Relaxed structures from a DFT study of these cases:
- an O vacancy with added NH near the interface of amorphous HfO2 on amorphous In2O3
- an O vacancy near the interface of amorphous HfO2 on amorphous In2O3

They can include metastable forms and reference structures, such as a clean host or a free molecule. Learned potentials proposed many of the starting structures, and made any amorphous part.

A periodic cell (HHf40In52NO157, charge +5, net moment 1 μB), relaxed in HSE06:
251
Lattice="11 0 0 0 11 0 0 0 26.2338" pbc="T T T"
Hf 7.739 8.086 0.242
Hf 5.691 5.38 0.3
O 9.549 7.166 0.307
O 5.782 9.404 0.33
O 10.982 4.518 0.37
In 1.833 5.587 0.451
O 3.953 6.296 0.456
In 9.804 0.2 0.64
O 1.029 0.827 0.556
O 7.71 0.854 0.748
O 2.712 3.607 0.973
In 4.107 8.214 1.131
O 2.69 9.681 1.085
In 5.721 0.29 1.424
In 0.742 2.862 1.352
O 6.631 6.978 1.535
O 3.795 1.237 1.598
O 8.644 9.361 1.697
In 10.798 8.286 1.832
O 9.897 1.955 1.907
In 7.922 2.796 2.002
O 1.584 7.168 1.955
O 5.615 4.54 2.104
In 2.112 0.158 2.413
O 6.123 1.973 2.658
In 4.221 3.049 2.65
O 0.967 4.702 2.867
O 0.278 10.103 3.046
O 8.232 4.631 3.158
O 4.316 7.472 3.189
O 1.345 1.935 3.271
In 6.401 6.042 3.359
In 7.552 9.34 3.401
O 5.664 10.249 3.394
In 10.163 5.362 3.565
In 2.415 6.387 3.637
O 10.126 7.441 3.699
In 10.327 1.493 3.94
O 8.291 1.892 4.098
O 3.473 4.553 4.109
O 7.232 7.623 4.41
O 2.773 10.555 4.53
In 6.353 1.05 4.642
O 4.346 2.092 4.614
In 1.598 3.589 4.574
In 4.238 9.008 4.603
O 10.402 3.471 4.874
In 0.878 9.553 4.964
In 8.147 3.751 5.169
O 2.321 7.959 5.165
O 7.808 10.373 5.194
O 6.273 5.201 5.312
O 1.172 5.566 5.489
In 9.011 7.601 5.541
O 10.89 0.503 5.671
O 9.157 5.561 5.707
In 4.743 3.833 5.767
In 3.324 0.961 6.099
O 6.691 2.653 6.123
O 1.943 2.61 6.365
O 10.442 8.926 6.421
O 5.306 0.193 6.467
O 4.851 8.322 6.479
In 9.203 10.716 6.634
In 10.722 4.739 6.795
In 2.399 6.643 6.85
In 5.925 6.591 6.823
O 4.074 5.426 7.141
O 7.657 8.024 7.119
O 4.297 2.607 7.449
In 6.209 9.623 7.471
In 0.57 1.642 7.56
O 2.133 10.984 7.639
O 10.024 3.048 7.73
In 6.155 1.722 7.961
O 7.703 0.169 8.12
O 1.458 4.982 8.146
O 10.385 0.139 8.396
O 1.456 7.625 8.398
In 0.592 9.442 8.507
In 3.037 3.75 8.559
O 9.517 5.859 8.601
O 6.32 6.394 8.881
O 7.14 3.142 9.131
In 8.192 7.519 9.082
O 1.721 2.211 9.442
O 6.438 9.091 9.446
In 9.126 3.77 9.48
In 0.408 6.151 9.506
In 2.944 0.461 9.57
O 4.941 0.908 9.558
O 9.764 8.87 9.668
In 8.887 0.051 9.897
In 6.236 4.739 10.038
O 4.323 3.9 10.279
O 1.677 10.002 10.281
O 10.764 4.487 10.601
O 9.54 1.931 10.686
In 5.523 7.817 10.692
In 0.563 2.672 11.204
O 3.508 7.3 11.163
O 7.817 7.49 11.222
In 5.145 2.098 11.274
O 7.915 4.463 11.362
O 0.496 7.034 11.37
O 5.698 5.97 11.706
In 1.937 8.528 11.657
O 3.321 1.169 11.785
In 9.694 8.273 11.757
O 8.91 10.303 11.889
O 6.865 1.311 12.01
In 3.736 5.324 12.014
O 2 4.213 12.079
H 3.442 0.33 12.262
In 8.383 2.742 12.447
O 5.488 9.379 12.497
In 0.179 5.374 12.769
In 7.615 6.033 12.757
O 0.832 1.464 12.919
O 4.643 3.458 13.041
O 3.343 9.63 13.005
O 10.219 3.599 13.077
O 0.305 9.041 13.095
In 7.272 10.622 13.175
O 9.509 6.817 13.342
N 4.505 9.07 13.319
In 10.36 10.857 13.425
In 2.796 2.546 13.494
O 9.073 1.427 13.986
O 7.194 3.475 14.229
O 3.903 5.947 14.172
O 6.499 6.156 14.518
O 8.867 9.4 14.502
O 1.448 3.764 14.555
O 0.786 6.324 14.581
O 3.558 0.977 14.68
Hf 10.962 2.483 14.715
Hf 5.403 4.262 14.833
In 2.209 10.415 14.916
Hf 10.483 7.902 15.043
O 6.8 0.296 15.063
Hf 4.664 7.756 15.106
O 0.398 0.39 15.221
Hf 2.339 5.388 15.549
O 1.317 8.664 15.55
Hf 7.869 2.138 15.68
O 9.544 3.471 15.733
O 6.406 8.403 15.709
O 3.605 3.774 15.836
O 3.899 9.568 15.952
Hf 4.908 0.558 16.223
O 9.243 6.352 16.185
O 5.859 2.511 16.267
Hf 8.095 9.942 16.425
Hf 7.296 6.736 16.503
O 3.376 7.028 16.459
O 9.086 0.719 16.568
O 0.802 2.326 16.683
O 5.766 5.306 16.666
O 10.01 9.109 16.787
Hf 9.358 4.583 17.367
O 1.719 4.927 17.371
Hf 2.207 8.431 17.416
O 6.27 10.616 17.414
Hf 0.029 0.67 17.476
O 3.624 1.058 17.622
O 7.967 3.107 17.57
Hf 2.517 2.993 17.695
O 7.819 8.268 17.731
O 1.492 10.307 17.787
Hf 6.204 3.932 18.041
O 0.647 7.367 18.067
O 7.672 5.539 18.242
O 4.364 3.365 18.527
O 10.608 4.362 18.808
Hf 9.928 8.518 18.829
O 8.523 10.264 18.768
O 1.48 1.554 18.975
O 10.04 1.515 19.051
O 3.162 8.982 19.139
Hf 6.583 9.604 19.112
O 5.833 7.78 19.334
Hf 2.923 0.063 19.414
Hf 1.201 5.729 19.386
O 3.114 6.228 19.529
O 2.118 3.79 19.627
O 8.996 7.17 19.907
O 4.976 10.627 19.897
O 6.097 4.412 20.065
Hf 0.221 2.839 20.172
O 10.539 9.842 20.193
Hf 7.121 6.346 20.265
Hf 8.925 0.514 20.436
Hf 4.091 3.571 20.527
Hf 4.012 7.612 20.479
O 7.206 1.724 20.605
O 0.443 7.35 20.567
O 3.678 1.601 20.767
O 7.217 10.163 21.026
O 0.287 4.818 21.172
O 1.931 10.664 21.211
O 8.432 5.047 21.253
O 9.581 2.38 21.366
Hf 5.638 0.693 21.542
O 5.451 6.623 21.472
Hf 0.837 9.008 21.711
Hf 7.444 3.42 21.849
Hf 9.896 6.444 21.846
O 3.196 4.634 21.949
O 1.097 2.375 21.99
O 7.787 7.482 22.024
O 2.756 8.015 21.99
O 5.37 2.775 22.13
O 9.341 0.022 22.365
O 10.005 8.431 22.612
O 4.258 10.854 22.728
Hf 2.484 0.997 22.82
Hf 8.052 9.476 22.889
Hf 1.331 4.36 23.001
O 6.433 4.752 23.143
O 0.71 6.403 23.115
Hf 10.23 1.689 23.301
Hf 6.405 6.779 23.38
O 6.78 0.28 23.496
O 8.216 2.75 23.541
Hf 4.429 4.336 23.604
O 6.146 8.808 23.615
O 0.831 0.524 23.848
O 2.994 2.76 23.796
O 1.144 8.977 23.798
O 9.319 6.18 23.914
O 4.503 6.385 23.901
O 10.78 3.553 23.987
Hf 2.586 7.253 23.965
O 2.491 5.157 24.486
Hf 5.016 10.253 24.538
Hf 10.464 7.808 24.68
O 8.581 8.931 24.781
O 3.155 0.391 24.852
O 9.335 1.053 25.024
O 3.5 8.846 24.96
Hf 7.411 1.707 25.095
In 9.416 4.607 25.27
O 6.904 6.537 25.35
O 5.019 3.789 25.469
Hf 1.725 10.107 25.499
O 5.492 1.037 25.598
O 1.255 7.276 25.564
In 3.571 2.191 25.861
O 7.812 3.583 26.199
O 10.863 9.476 26.23

A periodic cell (HHf40In52NO157, charge +5, net moment 1 μB), relaxed in HSE06:
251
Lattice="11 0 0 0 11 0 0 0 26.2338" pbc="T T T"
Hf 5.304 5.441 0.109
O 9.523 7.188 0.329
Hf 7.76 8.181 0.279
O 5.78 9.458 0.288
O 10.936 4.506 0.353
O 1.085 0.829 0.513
In 9.791 0.183 0.603
O 3.734 6.49 0.621
O 7.698 0.846 0.716
In 1.664 5.677 0.728
O 2.708 3.66 0.955
O 2.719 9.659 1.104
In 0.741 2.844 1.319
In 5.731 0.348 1.396
In 4.272 8.342 1.375
O 3.796 1.272 1.568
O 8.706 9.456 1.693
O 9.918 1.915 1.851
In 7.962 2.796 1.921
O 5.56 4.729 1.94
In 10.685 8.402 1.908
O 6.704 7.551 1.955
O 1.359 7.214 2.222
In 2.14 0.166 2.404
O 6.118 2.087 2.585
In 4.238 3.122 2.58
O 0.931 4.691 2.799
O 8.256 4.641 3.065
O 0.273 10.166 3.092
O 1.325 1.926 3.252
In 6.55 5.975 3.289
O 5.677 10.244 3.309
O 4.253 7.611 3.375
In 7.454 9.076 3.356
In 10.158 5.401 3.52
O 9.776 7.464 3.642
In 2.461 6.5 3.79
In 10.302 1.396 3.892
O 8.291 1.932 3.986
O 3.457 4.553 4.062
In 6.412 0.969 4.536
O 4.364 2.045 4.533
In 1.58 3.596 4.518
O 2.77 10.571 4.478
O 10.412 3.466 4.822
O 7.019 7.5 4.76
In 4.323 9.128 4.846
O 7.967 10.375 4.912
In 0.93 9.615 5.003
In 8.172 3.687 5.138
O 6.295 4.971 5.149
O 2.376 8.038 5.363
O 1.227 5.611 5.483
In 9.008 7.586 5.603
O 10.786 0.445 5.669
In 4.731 3.734 5.695
O 9.153 5.541 5.657
In 3.323 0.953 6.022
O 6.733 2.488 6.094
O 5.211 10.853 6.22
O 1.931 2.611 6.332
O 10.596 8.822 6.426
In 5.963 6.495 6.549
In 9.072 10.502 6.626
O 4.832 8.191 6.723
In 10.754 4.757 6.752
In 2.466 6.662 6.969
O 4.105 5.313 7.078
O 7.995 8.545 7.196
In 0.486 1.553 7.422
O 4.308 2.453 7.381
O 2.095 10.939 7.523
O 10.01 3.029 7.617
In 6.119 9.579 7.676
In 6.194 1.737 7.965
O 7.596 0.172 8.126
O 1.494 4.971 8.146
O 10.283 0.055 8.329
In 3.053 3.685 8.445
O 6.803 6.116 8.372
In 0.54 9.368 8.391
O 9.668 5.854 8.457
O 1.565 7.606 8.609
In 8.29 7.458 8.999
O 7.089 3.167 9.16
O 1.696 2.175 9.307
In 9.063 3.703 9.314
In 2.938 0.452 9.433
O 4.958 0.762 9.492
In 0.425 6.047 9.559
O 6.65 9.007 9.592
O 9.792 8.82 9.779
In 6.167 4.906 9.897
In 8.828 10.883 9.884
O 1.528 10.146 10.143
O 4.353 3.776 10.168
O 10.582 4.374 10.549
O 9.472 1.838 10.616
O 5.012 6.306 10.912
In 0.553 2.626 11.008
O 7.877 7.033 11.15
In 5.151 2.091 11.194
In 6.016 8.023 11.232
O 0.353 6.967 11.397
O 7.415 4.313 11.547
In 1.423 8.744 11.531
O 3.281 1.175 11.701
O 1.931 4.302 11.879
In 9.459 8.161 11.855
O 8.736 10.224 11.931
In 3.75 5.217 12.037
O 6.735 1.196 12.084
H 3.395 0.338 12.178
O 3.069 7.604 12.22
In 8.32 2.581 12.285
O 0.708 1.691 12.848
In 0.291 5.381 12.865
O 4.59 3.458 13.011
O 2.837 9.611 12.994
O 5.815 8.872 13.077
O 0.052 9.041 13.113
O 9.83 3.955 13.194
In 8.027 5.413 13.223
N 3.3 8.382 13.254
In 7.083 10.479 13.267
In 2.727 2.543 13.433
O 9.488 6.841 13.497
In 10.163 10.848 13.53
O 9.078 1.562 13.971
O 3.997 5.856 14.14
O 7.202 3.584 14.287
O 1.395 3.908 14.399
O 6.51 6.165 14.524
O 8.826 9.449 14.589
O 3.506 1.071 14.661
Hf 10.904 2.605 14.677
O 0.793 6.396 14.667
Hf 4.804 7.884 14.815
Hf 5.35 4.282 14.873
In 2.204 10.463 14.922
O 6.821 0.373 15.112
O 0.383 0.479 15.136
Hf 10.443 7.941 15.111
Hf 2.392 5.488 15.559
O 1.25 8.758 15.596
Hf 7.857 2.181 15.705
O 4.061 9.679 15.67
O 9.533 3.524 15.806
O 3.53 3.776 15.827
O 6.454 8.451 15.77
Hf 4.901 0.575 16.179
O 9.173 6.379 16.247
O 5.842 2.557 16.258
O 3.411 7.177 16.276
Hf 8.051 9.975 16.49
O 9.094 0.755 16.552
O 0.818 2.374 16.596
Hf 7.213 6.763 16.554
O 5.722 5.292 16.693
O 9.978 9.146 16.845
Hf 0.05 0.7 17.419
Hf 9.306 4.628 17.434
O 1.78 5.002 17.378
Hf 2.182 8.399 17.409
O 6.219 10.631 17.441
O 3.617 1.051 17.596
O 7.945 3.112 17.614
Hf 2.513 3.017 17.651
O 1.526 10.317 17.739
O 7.788 8.271 17.814
Hf 6.185 3.936 18.071
O 0.625 7.381 18.109
O 7.608 5.548 18.3
O 4.347 3.348 18.517
O 10.626 4.369 18.801
Hf 9.87 8.518 18.849
O 8.473 10.289 18.761
O 1.471 1.561 18.913
O 10.054 1.485 19.021
O 3.139 8.943 19.14
Hf 6.538 9.59 19.126
Hf 2.908 0.04 19.38
Hf 1.206 5.734 19.422
O 5.801 7.757 19.416
O 2.103 3.784 19.61
O 3.125 6.219 19.581
O 8.993 7.128 19.933
O 4.934 10.603 19.902
Hf 0.221 2.824 20.149
O 6.045 4.417 20.103
O 10.494 9.814 20.215
Hf 7.075 6.345 20.336
Hf 8.908 0.509 20.409
Hf 4.052 3.539 20.508
O 7.175 1.702 20.574
O 0.458 7.325 20.646
Hf 4.001 7.598 20.565
O 3.641 1.575 20.763
O 7.187 10.135 21.021
O 0.289 4.809 21.179
O 1.919 10.616 21.182
O 9.566 2.367 21.322
O 8.412 5.024 21.271
Hf 5.616 0.664 21.538
O 5.433 6.633 21.631
Hf 7.431 3.383 21.825
Hf 0.818 8.991 21.757
O 3.184 4.624 21.923
Hf 9.859 6.433 21.867
O 1.075 2.347 21.967
O 7.781 7.473 22.034
O 5.347 2.751 22.126
O 2.726 7.925 22.085
O 9.308 0.007 22.335
O 9.984 8.42 22.646
O 4.239 10.799 22.7
Hf 2.474 0.961 22.79
Hf 8.026 9.466 22.887
Hf 1.302 4.338 23.012
O 6.461 4.7 23.18
Hf 10.219 1.645 23.264
O 0.52 6.318 23.261
O 6.752 0.219 23.453
O 8.206 2.668 23.48
Hf 4.419 4.297 23.543
Hf 6.577 6.694 23.528
O 6.172 8.722 23.683
O 0.814 0.449 23.777
O 2.953 2.737 23.77
O 1.131 8.891 23.848
O 9.043 6.201 23.94
O 10.746 3.514 23.972
Hf 2.603 7.219 24.081
O 4.656 6.27 24.216
O 2.529 5.152 24.402
Hf 5.016 10.216 24.527
Hf 10.444 7.781 24.718
O 3.141 0.362 24.817
O 8.582 8.956 24.8
O 3.503 8.836 24.939
O 9.329 0.988 24.977
Hf 7.408 1.673 25.065
In 9.393 4.584 25.231
O 4.941 3.728 25.429
O 5.477 1.029 25.545
Hf 1.754 10.064 25.521
O 6.828 6.554 25.638
O 1.238 7.23 25.633
In 3.5 2.157 25.839
O 7.874 3.469 26.113
O 10.883 9.466 26.227

A periodic cell (HHf40In52NO157, charge +4), relaxed in HSE06:
251
Lattice="11 0 0 0 11 0 0 0 26.2338" pbc="T T T"
O 10.865 9.482 -0.002
Hf 7.741 8.094 0.23
Hf 5.664 5.402 0.287
O 9.545 7.168 0.297
O 5.786 9.42 0.323
O 10.979 4.516 0.37
In 1.819 5.593 0.448
O 3.93 6.317 0.454
In 9.812 0.209 0.637
O 1.034 0.834 0.559
O 7.716 0.852 0.746
O 2.709 3.615 0.976
In 4.123 8.233 1.134
O 2.686 9.681 1.09
In 5.721 0.302 1.422
In 0.741 2.87 1.372
O 6.609 7.008 1.532
O 3.79 1.242 1.601
O 8.644 9.353 1.694
In 10.785 8.294 1.836
O 9.901 1.951 1.913
In 7.925 2.802 1.995
O 1.547 7.152 1.963
O 5.609 4.551 2.084
In 2.108 0.161 2.419
O 6.12 1.984 2.649
In 4.219 3.056 2.654
O 0.963 4.689 2.875
O 8.245 4.642 3.142
O 0.281 10.1 3.054
O 4.292 7.49 3.178
O 1.337 1.932 3.288
In 6.451 6.021 3.336
In 7.543 9.323 3.394
O 5.663 10.249 3.386
In 10.172 5.366 3.585
In 2.417 6.39 3.635
O 10.092 7.445 3.692
In 10.311 1.492 3.955
O 8.28 1.926 4.076
O 3.463 4.547 4.11
O 7.207 7.617 4.426
O 2.773 10.562 4.536
In 6.363 1.05 4.639
O 4.356 2.088 4.619
In 1.586 3.591 4.596
In 4.234 9.011 4.602
O 10.393 3.472 4.886
In 0.881 9.568 4.98
O 7.856 10.413 5.132
In 8.148 3.753 5.177
O 2.316 7.958 5.161
O 6.285 5.167 5.271
O 1.155 5.569 5.497
In 9.012 7.611 5.545
O 10.862 0.498 5.684
O 9.147 5.57 5.701
In 4.746 3.828 5.771
In 3.33 0.959 6.113
O 6.706 2.637 6.139
O 1.943 2.6 6.375
O 10.454 8.919 6.424
O 5.311 0.172 6.458
O 4.848 8.3 6.466
In 9.178 10.672 6.659
In 10.705 4.774 6.833
In 2.416 6.638 6.848
In 5.962 6.586 6.767
O 4.094 5.428 7.11
O 7.684 8.104 7.111
O 4.304 2.596 7.449
In 6.156 9.606 7.515
In 0.553 1.634 7.56
O 2.125 10.977 7.637
O 10.017 3.055 7.733
In 6.16 1.706 7.971
O 7.681 0.128 8.149
O 1.484 4.98 8.15
O 10.372 0.131 8.401
O 1.457 7.621 8.381
In 0.577 9.427 8.524
In 3.031 3.721 8.564
O 9.576 5.869 8.575
O 6.512 6.223 8.719
In 8.177 7.501 9.079
O 7.136 3.073 9.197
O 1.711 2.194 9.444
O 6.376 8.961 9.433
O 4.928 0.868 9.544
In 9.12 3.77 9.488
In 0.447 6.149 9.525
In 2.924 0.436 9.588
O 9.742 8.87 9.675
In 8.89 0.049 9.923
In 6.234 4.734 10.025
O 4.326 3.881 10.266
O 1.66 9.975 10.284
O 10.766 4.484 10.593
O 9.546 1.926 10.693
In 5.497 7.888 10.873
O 3.478 7.255 11.132
In 0.556 2.668 11.216
O 7.816 7.478 11.23
In 5.146 2.082 11.255
O 7.924 4.459 11.356
O 0.499 7.04 11.383
O 5.703 5.956 11.685
In 1.956 8.527 11.704
O 3.333 1.13 11.782
In 9.686 8.271 11.767
O 8.867 10.296 11.913
O 6.864 1.313 12.002
In 3.736 5.31 12.011
O 1.999 4.195 12.06
H 3.452 0.291 12.268
In 8.377 2.736 12.45
O 5.499 9.351 12.502
In 0.182 5.375 12.776
In 7.62 6.014 12.762
O 0.834 1.453 12.925
O 4.647 3.434 13.028
O 3.271 9.621 13.021
O 10.224 3.598 13.067
O 0.265 9.039 13.109
In 7.167 10.588 13.153
O 9.507 6.799 13.346
N 4.472 8.995 13.376
In 2.796 2.533 13.476
In 10.309 10.842 13.472
O 9.084 1.453 14.001
O 7.195 3.49 14.229
O 3.916 5.873 14.163
O 1.457 3.768 14.54
O 6.481 6.174 14.508
O 8.882 9.384 14.523
O 0.796 6.336 14.578
O 3.573 0.999 14.687
Hf 10.971 2.485 14.713
Hf 5.385 4.257 14.831
In 2.231 10.406 14.819
Hf 4.685 7.783 15.016
O 6.801 0.301 15.058
Hf 10.482 7.913 15.05
O 0.42 0.397 15.227
Hf 2.349 5.398 15.541
O 1.288 8.705 15.55
Hf 7.867 2.138 15.677
O 9.55 3.478 15.732
O 6.425 8.427 15.681
O 3.601 3.766 15.86
O 3.835 9.594 16.049
Hf 4.89 0.53 16.222
O 9.225 6.358 16.185
O 5.863 2.509 16.274
O 3.364 7.046 16.388
Hf 8.091 9.935 16.422
Hf 7.276 6.749 16.493
O 9.087 0.717 16.567
O 0.807 2.34 16.684
O 5.773 5.295 16.66
O 10.002 9.105 16.809
Hf 9.354 4.594 17.36
O 1.733 4.937 17.373
Hf 2.254 8.477 17.369
O 6.28 10.624 17.419
Hf 0.033 0.677 17.464
O 3.623 1.064 17.633
O 7.976 3.108 17.572
Hf 2.527 3 17.683
O 7.794 8.272 17.734
O 1.453 10.301 17.859
Hf 6.209 3.925 18.032
O 0.685 7.381 18.053
O 7.664 5.543 18.243
O 4.37 3.367 18.532
O 10.611 4.377 18.801
Hf 9.973 8.523 18.84
O 8.533 10.26 18.781
O 10.043 1.52 19.048
O 1.482 1.568 18.978
O 3.175 8.979 19.14
Hf 6.593 9.609 19.108
O 5.835 7.787 19.347
Hf 2.917 0.067 19.408
Hf 1.216 5.746 19.357
O 2.12 3.8 19.625
O 3.139 6.206 19.55
O 9.01 7.17 19.898
O 4.978 10.639 19.893
O 6.104 4.413 20.066
Hf 0.225 2.852 20.158
Hf 7.127 6.349 20.248
O 10.535 9.854 20.224
Hf 8.934 0.516 20.433
Hf 4.087 3.587 20.521
Hf 4.017 7.615 20.478
O 7.21 1.731 20.605
O 0.447 7.374 20.55
O 3.678 1.613 20.771
O 7.213 10.174 21.031
O 0.29 4.838 21.165
O 1.937 10.67 21.219
O 8.433 5.058 21.257
O 9.587 2.391 21.361
Hf 5.633 0.704 21.527
O 5.459 6.617 21.476
Hf 0.844 9.017 21.715
Hf 7.445 3.427 21.842
Hf 9.9 6.456 21.831
O 1.098 2.389 21.988
O 3.196 4.642 21.956
O 7.793 7.498 22.015
O 2.766 8.018 21.998
O 5.371 2.786 22.13
O 9.336 0.037 22.372
O 10.009 8.441 22.614
O 4.264 10.867 22.729
Hf 2.488 1.008 22.816
Hf 8.051 9.486 22.884
Hf 1.329 4.376 22.991
O 0.711 6.421 23.11
O 6.441 4.751 23.155
Hf 10.235 1.702 23.293
Hf 6.417 6.779 23.369
O 6.784 0.279 23.509
O 8.218 2.748 23.533
Hf 4.434 4.338 23.599
O 6.149 8.807 23.621
O 0.835 0.536 23.846
O 3 2.766 23.8
O 1.15 8.986 23.802
O 9.317 6.189 23.907
O 4.515 6.386 23.915
O 10.78 3.568 23.98
Hf 2.595 7.261 23.969
O 2.487 5.166 24.484
Hf 5.023 10.265 24.536
Hf 10.466 7.814 24.673
O 8.585 8.943 24.779
O 3.159 0.395 24.855
O 9.346 1.067 25.025
O 3.505 8.854 24.963
Hf 7.42 1.709 25.09
In 9.416 4.616 25.265
O 6.907 6.54 25.35
O 5.01 3.802 25.472
Hf 1.73 10.113 25.502
O 5.493 1.052 25.6
O 1.254 7.283 25.562
In 3.567 2.198 25.864
O 7.824 3.577 26.191

A periodic cell (Hf40In52O158), relaxed in r2SCAN:
250
Lattice="11 0 0 0 11 0 0 0 26.2338" pbc="T T T"
O 10.881 9.472 0.042
O 7.773 3.764 0.05
O 9.554 7.071 0.229
Hf 7.736 8.122 0.217
Hf 5.796 5.31 0.322
O 5.889 9.415 0.305
O 0.077 4.547 0.449
In 1.911 5.657 0.465
O 4.053 6.281 0.513
In 9.883 0.249 0.617
O 1.119 0.78 0.612
O 7.761 0.893 0.813
O 2.774 3.622 1.02
O 2.848 9.599 1.167
In 4.352 8.164 1.303
In 5.768 0.278 1.448
In 0.819 2.902 1.498
O 3.818 1.201 1.646
O 6.674 7.061 1.665
O 8.718 9.266 1.708
O 9.955 1.959 1.933
In 10.767 8.234 1.905
O 1.56 7.142 2.023
In 7.959 2.821 2.117
O 5.702 4.482 2.137
In 2.173 0.082 2.494
O 6.134 1.936 2.741
In 4.231 2.998 2.697
O 1.122 4.685 3.018
O 8.395 4.646 3.108
O 0.27 10.083 3.096
O 1.449 1.887 3.34
O 4.342 7.387 3.296
O 5.709 10.084 3.299
In 6.639 5.838 3.44
In 7.553 9.055 3.373
In 2.457 6.317 3.708
In 10.271 5.242 3.787
O 10.11 7.355 3.789
In 10.353 1.328 3.923
O 8.298 1.875 4.177
O 3.6 4.397 4.194
O 2.773 10.425 4.509
In 6.409 0.825 4.627
O 7.247 7.456 4.575
O 4.397 1.829 4.763
O 10.497 3.3 4.758
In 1.644 3.508 4.777
In 4.301 8.89 4.78
O 7.917 10.283 5.027
In 0.885 9.469 5.052
O 2.317 7.877 5.19
O 6.592 4.822 5.372
In 8.444 3.437 5.616
O 10.803 0.385 5.693
In 4.946 3.566 5.732
O 1.331 5.413 5.741
In 9.049 7.407 5.696
O 9.391 5.388 5.937
In 3.261 0.682 6.188
O 6.668 2.236 6.337
O 5.166 10.48 6.267
O 2.053 2.48 6.531
O 4.771 7.592 6.455
O 10.408 8.829 6.453
In 9.068 10.498 6.686
In 2.777 6.524 6.917
In 6.187 6.085 7.072
O 4.352 4.838 7.247
O 7.669 7.698 7.319
O 9.672 2.9 7.38
In 10.889 4.869 7.419
In 0.442 1.485 7.537
O 1.882 10.735 7.528
In 5.835 8.984 7.759
In 6.052 1.032 7.948
O 4.08 1.583 8.054
O 7.456 10.49 8.203
O 10.625 6.795 8.346
O 10.191 0.01 8.379
O 1.839 4.975 8.365
O 2.117 7.781 8.39
O 7.482 5.112 8.529
In 0.439 9.069 8.5
In 3.157 3.414 8.623
In 8.713 6.956 9.069
O 5.69 7.22 9.081
In 8.528 3.325 9.204
O 1.504 2.115 9.339
O 4.68 9.905 9.322
In 2.859 0.144 9.476
O 6.849 2.107 9.467
O 10.272 4.418 9.568
In 1.298 6.365 9.834
O 9.468 8.844 9.783
In 8.797 10.886 9.975
O 4.473 4.162 10.182
In 6.236 5.503 10.242
O 1.396 9.832 10.243
O 9.445 1.852 10.607
In 4.722 8.268 10.646
In 0.289 3.07 10.849
O 3.735 1.321 10.986
O 8.048 6.662 11.044
O 2.936 7.205 11.052
In 5.494 2.434 11.156
O 7.184 3.973 11.38
O 1.556 4.742 11.406
O 0.257 7.162 11.468
O 5.271 6.402 11.866
In 9.417 8.203 11.87
In 3.534 5.136 11.951
In 1.717 8.716 12.034
O 8.92 10.32 12.039
O 6.757 1.08 12.138
In 8.334 2.424 12.366
O 5.877 8.928 12.379
O 0.742 2.061 12.687
O 9.766 4.066 12.681
In 2.872 1.638 12.837
O 1.852 10.727 12.801
O 4.353 3.33 12.945
In 7.992 5.375 12.91
In 0.187 5.619 12.993
In 10.723 0.074 13.257
O 10.909 8.995 13.342
In 7.114 10.361 13.291
O 9.379 6.841 13.501
O 3.249 8.498 13.547
Hf 5.012 7.548 13.684
O 9.3 1.591 14.005
O 7.115 3.435 14.116
O 3.856 5.741 14.062
O 1.293 4.213 14.242
O 6.505 5.984 14.262
O 3.855 0.85 14.512
Hf 0.059 2.744 14.658
Hf 5.197 4.162 14.746
O 8.547 9.305 14.72
In 2.505 10.152 14.706
O 0.71 6.61 14.809
O 6.867 0.439 15.12
O 0.583 0.702 15.161
Hf 10.335 8.104 15.168
O 5.941 8.357 15.192
Hf 7.885 2.269 15.626
O 9.528 3.737 15.603
Hf 2.338 5.618 15.561
O 1.116 9.009 15.747
O 3.434 3.817 15.861
O 5.819 2.66 16.249
O 8.996 6.572 16.163
Hf 6.96 6.963 16.218
Hf 4.841 0.663 16.277
O 5.661 5.371 16.495
O 3.244 7.132 16.456
O 3.67 9.976 16.514
Hf 8.062 10.155 16.502
O 9.134 0.898 16.599
O 0.747 2.63 16.631
O 9.856 9.194 16.962
Hf 0.063 0.855 17.349
Hf 9.264 4.855 17.265
Hf 2.323 8.603 17.322
O 1.668 5.093 17.4
O 7.958 3.31 17.476
O 7.222 8.516 17.47
O 6.318 10.973 17.504
O 3.533 1.324 17.644
Hf 2.479 3.176 17.649
Hf 6.16 4.11 17.937
O 0.679 7.483 18.1
O 7.513 5.75 18.162
O 1.154 10.333 18.162
O 4.297 3.674 18.484
O 10.492 4.558 18.782
O 1.387 1.726 18.914
O 8.496 10.258 18.87
O 9.983 1.603 19.034
Hf 10.215 8.752 18.961
Hf 6.515 9.748 19.084
Hf 2.782 0.187 19.327
Hf 1.166 5.874 19.318
O 3.069 9.025 19.252
O 5.776 7.95 19.481
O 2.011 3.925 19.641
O 3.156 6.159 19.701
O 4.846 10.809 19.748
O 9.021 7.371 19.786
O 6.106 4.56 20.008
Hf 0.125 3.002 20.101
Hf 7.126 6.485 20.147
Hf 8.876 0.622 20.442
Hf 4.001 3.91 20.458
Hf 3.982 7.682 20.522
O 10.497 10.084 20.453
O 3.609 1.848 20.637
O 7.146 1.889 20.563
O 0.451 7.599 20.595
O 7.063 10.362 21.071
O 0.213 5.029 21.173
O 2.006 10.815 21.248
Hf 5.435 0.973 21.264
O 9.508 2.567 21.345
O 8.386 5.227 21.252
O 5.463 6.613 21.49
Hf 7.404 3.567 21.814
Hf 9.849 6.642 21.818
Hf 0.866 9.2 21.806
O 1.031 2.562 21.989
O 5.279 3.017 22.033
O 3.095 4.772 22.034
O 7.795 7.649 21.968
O 2.788 8.139 22.068
O 9.199 0.229 22.421
O 10.01 8.607 22.673
O 4.408 0.177 22.763
Hf 2.424 1.145 22.836
Hf 8.002 9.622 22.916
Hf 1.235 4.529 23
O 6.458 4.8 23.241
O 0.659 6.566 23.179
Hf 10.173 1.872 23.285
Hf 6.46 6.827 23.331
O 8.071 2.724 23.491
Hf 4.415 4.411 23.602
O 6.094 8.843 23.573
O 0.746 0.654 23.74
O 6.966 0.165 23.938
O 2.994 2.833 23.856
O 9.243 6.314 23.868
O 4.528 6.448 23.903
O 1.19 9.098 23.86
O 10.663 3.755 24.001
Hf 2.647 7.338 23.993
O 2.448 5.253 24.528
Hf 5.063 10.339 24.53
Hf 10.489 7.899 24.666
O 3.1 0.383 24.847
O 8.597 8.986 24.81
O 3.589 8.882 24.968
O 9.412 1.305 25.114
Hf 7.426 1.773 25.155
In 9.432 4.866 25.445
O 6.88 6.596 25.382
O 5.006 3.832 25.471
O 1.329 7.426 25.615
O 5.457 1.127 25.68
Hf 1.835 10.013 25.651
In 3.552 2.189 25.887
